DFT results

* Sc5C3N (P63mc), +3% shear strain between [0001] and [1-100]: MACE-MPA-0 (machine-learned potential) E_strained − E_unstrained 3.021 meV atom⁻¹, shear stress σ_s 2.126 GPa
* orthorhombic CsO (Cmce), uniaxial strain ε = +0.75% along [010]: DFT-LDA E_strained − E_unstrained 0.102 meV atom⁻¹, applied uniaxial stress (σ > 0 for tension) 0.259 GPa
* tetragonal Al2BP2As (I-4m2), uniaxial strain ε = +1% along [100]: PET-OMat-S (machine-learned potential) E_strained − E_unstrained 0.819 meV atom⁻¹, applied uniaxial stress (σ > 0 for tension) 1.405 GPa
* D022 TaNi3 (I4/mmm), -3.6% biaxial strain in the (001) plane, other dimensions held: EAM (force field) E_strained − E_unstrained 54.13 meV atom⁻¹, average of the two in-plane principal stresses (tension taken as positive) -21.87 GPa
* rhombohedral GeTe, uniaxial strain ε = -1% along [1-100]: MACE-MPA-0 (machine-learned potential) E_strained − E_unstrained 0.403 meV atom⁻¹, applied uniaxial stress (σ > 0 for tension) -0.460 GPa
* tetragonal NaLi2AgI4 (I-42m), uniaxial strain ε = -3% along [110]: MACE-MPA-0 (machine-learned potential) E_strained − E_unstrained 0.893 meV atom⁻¹, applied uniaxial stress (σ > 0 for tension) -0.270 GPa
* trigonal MgZn5S3Se3 (P3m1), -1.2% (0001) biaxial strain: OFR2 E_strained − E_unstrained 3.002 meV atom⁻¹, average of the two in-plane principal stresses (tension taken as positive) -1.677 GPa
* ZnSe (R3m), -2% biaxial strain in the (0001) plane: Stillinger-Weber (force field) E_strained − E_unstrained 6.353 meV atom⁻¹, average of the two in-plane principal stresses (tension taken as positive) -2.329 GPa